AsIn3P2 (No. 119) | MACE-MPA-0 (machine-learned potential) | average volume per atom 27.6 Å^3/atom